DFT results

Formula & Symmetry & System & Method & Calculated band gap [eV] \\
\hline
tetragonal ordered TaW0.8Mo0.2 & P4/mmm & uniaxial strain ε = +3% along [110] & WC & 0.00 \\
trigonal TaOsAgO6 & P312 & under biaxial strain of +2% in the (0001) plane & HSE & 0.00 \\
monoclinic C4O2Se4 & P21/c & under biaxial strain of -0.75% in the (010) plane & rVV10 & 2.16 \\
monoclinic C6H5N3OSe & P21 & P = 6 GPa & revPBE0 & 3.57 \\